{"formula": "Ta2AuZn", "sg": "P4/mmm", "xc": "GGA-PBEsol", "(ρλ)_avg over directions [10⁻¹⁶ Ω m²]": 9.574, "ρλ perpendicular to the c-axis [10⁻¹⁶ Ω m²]": 7.504, "ρλ along the c-axis [10⁻¹⁶ Ω m²]": 21.36, "Poisson's ratio (Voigt–Reuss–Hill average)": 0.319, "polycrystalline longitudinal elastic wave velocity vl [km s⁻¹]": 4.333, "aggregate shear-wave velocity VS [km s⁻¹]": 2.236}
{"formula": "barium copper silicide Ba2CuSi", "sg": "R3m", "case": "on the lattice of Ba2PtSi", "xc": "GGA-PBEsol", "remark": "doubtful: two programs disagree under PBEsol", "(ρλ)_avg over directions [10⁻¹⁶ Ω m²]": 26.59, "ρλ perpendicular to the c-axis [10⁻¹⁶ Ω m²]": 23.55}
{"formula": "MoRu2Co intermetallic", "sg": "P4/mmm", "case": "on the lattice of TaRu2Co", "xc": "GGA-PBEsol", "(ρλ)_avg over directions [10⁻¹⁶ Ω m²]": 7.067, "ρλ perpendicular to the c-axis [10⁻¹⁶ Ω m²]": 6.693, "ρλ along the c-axis [10⁻¹⁶ Ω m²]": 7.955}
{"formula": "Ru2AgNi intermetallic", "sg": "P4mm", "xc": "GGA-PBEsol", "(ρλ)_avg over directions [10⁻¹⁶ Ω m²]": 6.587, "ρλ perpendicular to the c-axis [10⁻¹⁶ Ω m²]": 5.378, "ρλ along the c-axis [10⁻¹⁶ Ω m²]": 11.96, "Poisson's ratio (Voigt–Reuss–Hill average)": 0.295, "polycrystalline longitudinal elastic wave velocity vl [km s⁻¹]": 5.538, "aggregate shear-wave velocity VS [km s⁻¹]": 2.984}
{"formula": "palladium tin telluride PdSnTe2", "sg": "R-3m", "xc": "GGA-PBEsol", "(ρλ)_avg over directions [10⁻¹⁶ Ω m²]": 9.873, "ρλ perpendicular to the c-axis [10⁻¹⁶ Ω m²]": 10.53, "ρλ along the c-axis [10⁻¹⁶ Ω m²]": 8.781, "Poisson's ratio (Voigt–Reuss–Hill average)": 0.316, "polycrystalline longitudinal elastic wave velocity vl [km s⁻¹]": 3.790, "aggregate shear-wave velocity VS [km s⁻¹]": 1.966}
{"formula": "HfTaMg2", "sg": "P4/mmm", "xc": "GGA-PBEsol", "(ρλ)_avg over directions [10⁻¹⁶ Ω m²]": 9.600, "ρλ perpendicular to the c-axis [10⁻¹⁶ Ω m²]": 8.358, "ρλ along the c-axis [10⁻¹⁶ Ω m²]": 13.66, "Poisson's ratio (Voigt–Reuss–Hill average)": 0.325}
{"formula": "LaZn3Ge", "sg": "I4mm", "xc": "GGA-PBEsol", "(ρλ)_avg over directions [10⁻¹⁶ Ω m²]": 23.51, "ρλ perpendicular to the c-axis [10⁻¹⁶ Ω m²]": 19.77, "ρλ along the c-axis [10⁻¹⁶ Ω m²]": 37.75, "Poisson's ratio (Voigt–Reuss–Hill average)": 0.239, "polycrystalline longitudinal elastic wave velocity vl [km s⁻¹]": 4.633, "aggregate shear-wave velocity VS [km s⁻¹]": 2.712}
{"formula": "SrLaAgIn intermetallic", "sg": "F-43m", "xc": "GGA-PBEsol", "remark": "doubtful", "(ρλ)_avg over directions [10⁻¹⁶ Ω m²]": 15.87}
{"formula": "MgSc2Zr intermetallic", "sg": "P4/mmm", "xc": "GGA-PBEsol", "(ρλ)_avg over directions [10⁻¹⁶ Ω m²]": 13.58, "ρλ perpendicular to the c-axis [10⁻¹⁶ Ω m²]": 11.24, "ρλ along the c-axis [10⁻¹⁶ Ω m²]": 23.32, "Poisson's ratio (Voigt–Reuss–Hill average)": 0.274, "polycrystalline longitudinal elastic wave velocity vl [km s⁻¹]": 5.198, "aggregate shear-wave velocity VS [km s⁻¹]": 2.902}
{"formula": "Y2ScZn intermetallic", "sg": "P4mm", "xc": "GGA-PBEsol", "(ρλ)_avg over directions [10⁻¹⁶ Ω m²]": 20.05, "ρλ perpendicular to the c-axis [10⁻¹⁶ Ω m²]": 16.68, "ρλ along the c-axis [10⁻¹⁶ Ω m²]": 33.67, "Poisson's ratio (Voigt–Reuss–Hill average)": 0.261, "polycrystalline longitudinal elastic wave velocity vl [km s⁻¹]": 4.364, "aggregate shear-wave velocity VS [km s⁻¹]": 2.481}
{"formula": "TaIr", "sg": "I41/amd", "xc": "GGA-PBEsol", "(ρλ)_avg over directions [10⁻¹⁶ Ω m²]": 10.53, "ρλ perpendicular to the c-axis [10⁻¹⁶ Ω m²]": 10.32, "ρλ along the c-axis [10⁻¹⁶ Ω m²]": 10.98, "Poisson's ratio (Voigt–Reuss–Hill average)": 0.349, "polycrystalline longitudinal elastic wave velocity vl [km s⁻¹]": 4.667, "aggregate shear-wave velocity VS [km s⁻¹]": 2.247}
{"formula": "Zr2NiAu intermetallic", "sg": "P4mm", "xc": "GGA-PBEsol", "(ρλ)_avg over directions [10⁻¹⁶ Ω m²]": 13.28, "ρλ perpendicular to the c-axis [10⁻¹⁶ Ω m²]": 12.50, "ρλ along the c-axis [10⁻¹⁶ Ω m²]": 15.18, "Poisson's ratio (Voigt–Reuss–Hill average)": 0.328, "polycrystalline longitudinal elastic wave velocity vl [km s⁻¹]": 4.529, "aggregate shear-wave velocity VS [km s⁻¹]": 2.292}
{"formula": "PtPdZn intermetallic", "sg": "I4mm", "xc": "GGA-PBEsol", "(ρλ)_avg over directions [10⁻¹⁶ Ω m²]": 8.816, "ρλ perpendicular to the c-axis [10⁻¹⁶ Ω m²]": 8.074, "ρλ along the c-axis [10⁻¹⁶ Ω m²]": 10.80, "Poisson's ratio (Voigt–Reuss–Hill average)": 0.354, "polycrystalline longitudinal elastic wave velocity vl [km s⁻¹]": 4.508, "aggregate shear-wave velocity VS [km s⁻¹]": 2.140}
{"formula": "Zr2AuAg", "sg": "P4/mmm", "xc": "GGA-PBEsol", "(ρλ)_avg over directions [10⁻¹⁶ Ω m²]": 6.383, "ρλ perpendicular to the c-axis [10⁻¹⁶ Ω m²]": 5.679, "ρλ along the c-axis [10⁻¹⁶ Ω m²]": 8.486, "Poisson's ratio (Voigt–Reuss–Hill average)": 0.368, "polycrystalline longitudinal elastic wave velocity vl [km s⁻¹]": 4.043, "aggregate shear-wave velocity VS [km s⁻¹]": 1.845}
{"formula": "YScZr intermetallic", "sg": "I4mm", "xc": "GGA-PBEsol", "(ρλ)_avg over directions [10⁻¹⁶ Ω m²]": 11.77, "ρλ perpendicular to the c-axis [10⁻¹⁶ Ω m²]": 10.31, "ρλ along the c-axis [10⁻¹⁶ Ω m²]": 16.41, "Poisson's ratio (Voigt–Reuss–Hill average)": 0.292, "polycrystalline longitudinal elastic wave velocity vl [km s⁻¹]": 4.390, "aggregate shear-wave velocity VS [km s⁻¹]": 2.381}
{"formula": "BaPdAgZn", "sg": "R3m", "xc": "GGA-PBEsol", "(ρλ)_avg over directions [10⁻¹⁶ Ω m²]": 17.38, "ρλ perpendicular to the c-axis [10⁻¹⁶ Ω m²]": 14.39, "ρλ along the c-axis [10⁻¹⁶ Ω m²]": 29.78, "Poisson's ratio (Voigt–Reuss–Hill average)": 0.317, "polycrystalline longitudinal elastic wave velocity vl [km s⁻¹]": 3.307, "aggregate shear-wave velocity VS [km s⁻¹]": 1.711}
{"formula": "La2PtAg intermetallic", "sg": "P4/mmm", "xc": "GGA-PBEsol", "(ρλ)_avg over directions [10⁻¹⁶ Ω m²]": 9.006, "ρλ perpendicular to the c-axis [10⁻¹⁶ Ω m²]": 8.229, "ρλ along the c-axis [10⁻¹⁶ Ω m²]": 11.11, "Poisson's ratio (Voigt–Reuss–Hill average)": 0.419, "polycrystalline longitudinal elastic wave velocity vl [km s⁻¹]": 3.048, "aggregate shear-wave velocity VS [km s⁻¹]": 1.137}
{"formula": "lanthanum yttrium sulfide LaYS2", "sg": "R3m", "xc": "GGA-PBEsol", "(ρλ)_avg over directions [10⁻¹⁶ Ω m²]": 36.78, "ρλ perpendicular to the c-axis [10⁻¹⁶ Ω m²]": 31.48, "ρλ along the c-axis [10⁻¹⁶ Ω m²]": 55.43, "Poisson's ratio (Voigt–Reuss–Hill average)": 0.264, "polycrystalline longitudinal elastic wave velocity vl [km s⁻¹]": 5.414, "aggregate shear-wave velocity VS [km s⁻¹]": 3.066}
{"formula": "Ta2RhPd intermetallic", "sg": "P4/mmm", "xc": "GGA-PBEsol", "(ρλ)_avg over directions [10⁻¹⁶ Ω m²]": 7.017, "ρλ perpendicular to the c-axis [10⁻¹⁶ Ω m²]": 6.730, "ρλ along the c-axis [10⁻¹⁶ Ω m²]": 7.671, "Poisson's ratio (Voigt–Reuss–Hill average)": 0.332, "polycrystalline longitudinal elastic wave velocity vl [km s⁻¹]": 4.895, "aggregate shear-wave velocity VS [km s⁻¹]": 2.453}
{"formula": "NiCuAl2 intermetallic", "sg": "P-6m2", "xc": "GGA-PBEsol", "(ρλ)_avg over directions [10⁻¹⁶ Ω m²]": 10.18, "ρλ perpendicular to the c-axis [10⁻¹⁶ Ω m²]": 10.48, "ρλ along the c-axis [10⁻¹⁶ Ω m²]": 9.634, "Poisson's ratio (Voigt–Reuss–Hill average)": 0.285, "polycrystalline longitudinal elastic wave velocity vl [km s⁻¹]": 6.335, "aggregate shear-wave velocity VS [km s⁻¹]": 3.476}
{"formula": "PtAu2Zn", "sg": "I-4m2", "xc": "GGA-PBEsol", "(ρλ)_avg over directions [10⁻¹⁶ Ω m²]": 11.56, "ρλ perpendicular to the c-axis [10⁻¹⁶ Ω m²]": 15.26, "ρλ along the c-axis [10⁻¹⁶ Ω m²]": 7.790, "Poisson's ratio (Voigt–Reuss–Hill average)": 0.434}
{"formula": "silver gold telluride AgAuTe2", "sg": "P3m1", "xc": "GGA-PBEsol", "(ρλ)_avg over directions [10⁻¹⁶ Ω m²]": 14.20, "ρλ perpendicular to the c-axis [10⁻¹⁶ Ω m²]": 13.04, "ρλ along the c-axis [10⁻¹⁶ Ω m²]": 17.28, "Poisson's ratio (Voigt–Reuss–Hill average)": 0.459}
{"formula": "Ta2WMo intermetallic", "sg": "P4mm", "xc": "GGA-PBEsol", "(ρλ)_avg over directions [10⁻¹⁶ Ω m²]": 7.186, "ρλ perpendicular to the c-axis [10⁻¹⁶ Ω m²]": 6.948, "ρλ along the c-axis [10⁻¹⁶ Ω m²]": 7.714, "Poisson's ratio (Voigt–Reuss–Hill average)": 0.314, "polycrystalline longitudinal elastic wave velocity vl [km s⁻¹]": 4.944, "aggregate shear-wave velocity VS [km s⁻¹]": 2.574}
{"formula": "AuAg2Zn intermetallic", "sg": "I4/mmm", "xc": "GGA-PBEsol", "(ρλ)_avg over directions [10⁻¹⁶ Ω m²]": 8.822, "ρλ perpendicular to the c-axis [10⁻¹⁶ Ω m²]": 9.106, "ρλ along the c-axis [10⁻¹⁶ Ω m²]": 8.303, "Poisson's ratio (Voigt–Reuss–Hill average)": 0.421}
{"formula": "SrPdZnGa", "sg": "R3m", "xc": "GGA-PBEsol", "(ρλ)_avg over directions [10⁻¹⁶ Ω m²]": 15.82, "ρλ perpendicular to the c-axis [10⁻¹⁶ Ω m²]": 12.96, "ρλ along the c-axis [10⁻¹⁶ Ω m²]": 28.26, "Poisson's ratio (Voigt–Reuss–Hill average)": 0.329, "polycrystalline longitudinal elastic wave velocity vl [km s⁻¹]": 3.799, "aggregate shear-wave velocity VS [km s⁻¹]": 1.918}
{"formula": "zirconium tin nitride Zr2SnN", "sg": "R3m", "xc": "GGA-PBEsol", "(ρλ)_avg over directions [10⁻¹⁶ Ω m²]": 12.85, "ρλ perpendicular to the c-axis [10⁻¹⁶ Ω m²]": 10.21, "Poisson's ratio (Voigt–Reuss–Hill average)": 0.281, "polycrystalline longitudinal elastic wave velocity vl [km s⁻¹]": 5.750, "aggregate shear-wave velocity VS [km s⁻¹]": 3.172, "Debye temperature (elastic) [K]": 410.4}
{"formula": "YAgSn intermetallic", "sg": "P-6m2", "xc": "GGA-PBEsol", "(ρλ)_avg over directions [10⁻¹⁶ Ω m²]": 57.27, "ρλ perpendicular to the c-axis [10⁻¹⁶ Ω m²]": 44.39, "ρλ along the c-axis [10⁻¹⁶ Ω m²]": 136.3, "Poisson's ratio (Voigt–Reuss–Hill average)": 0.255, "polycrystalline longitudinal elastic wave velocity vl [km s⁻¹]": 4.324, "aggregate shear-wave velocity VS [km s⁻¹]": 2.480}
{"formula": "TaIrCoAl", "sg": "P4mm", "xc": "GGA-PBEsol", "(ρλ)_avg over directions [10⁻¹⁶ Ω m²]": 9.042, "ρλ perpendicular to the c-axis [10⁻¹⁶ Ω m²]": 8.977, "ρλ along the c-axis [10⁻¹⁶ Ω m²]": 9.173, "Poisson's ratio (Voigt–Reuss–Hill average)": 0.293, "polycrystalline longitudinal elastic wave velocity vl [km s⁻¹]": 5.314, "aggregate shear-wave velocity VS [km s⁻¹]": 2.877}
{"formula": "TaRhCu4", "sg": "F-43m", "xc": "GGA-PBEsol", "(ρλ)_avg over directions [10⁻¹⁶ Ω m²]": 30.16, "Poisson's ratio (Voigt–Reuss–Hill average)": 0.317, "polycrystalline longitudinal elastic wave velocity vl [km s⁻¹]": 5.353, "aggregate shear-wave velocity VS [km s⁻¹]": 2.773, "Debye temperature (elastic) [K]": 399.0}
{"formula": "TiPtRu2 intermetallic", "sg": "P4/mmm", "xc": "GGA-PBEsol", "(ρλ)_avg over directions [10⁻¹⁶ Ω m²]": 5.896, "ρλ perpendicular to the c-axis [10⁻¹⁶ Ω m²]": 5.697, "ρλ along the c-axis [10⁻¹⁶ Ω m²]": 6.341, "Poisson's ratio (Voigt–Reuss–Hill average)": 0.277, "polycrystalline longitudinal elastic wave velocity vl [km s⁻¹]": 5.987, "aggregate shear-wave velocity VS [km s⁻¹]": 3.326}
{"formula": "PdAuZn intermetallic", "sg": "I4mm", "xc": "GGA-PBEsol", "(ρλ)_avg over directions [10⁻¹⁶ Ω m²]": 10.79, "ρλ perpendicular to the c-axis [10⁻¹⁶ Ω m²]": 11.70, "ρλ along the c-axis [10⁻¹⁶ Ω m²]": 9.336, "Poisson's ratio (Voigt–Reuss–Hill average)": 0.407, "polycrystalline longitudinal elastic wave velocity vl [km s⁻¹]": 3.909, "aggregate shear-wave velocity VS [km s⁻¹]": 1.550}
{"formula": "LaYAuZn intermetallic", "sg": "P4mm", "xc": "GGA-PBEsol", "(ρλ)_avg over directions [10⁻¹⁶ Ω m²]": 15.54, "ρλ perpendicular to the c-axis [10⁻¹⁶ Ω m²]": 13.83, "ρλ along the c-axis [10⁻¹⁶ Ω m²]": 20.61, "Poisson's ratio (Voigt–Reuss–Hill average)": 0.321, "polycrystalline longitudinal elastic wave velocity vl [km s⁻¹]": 3.552, "aggregate shear-wave velocity VS [km s⁻¹]": 1.823}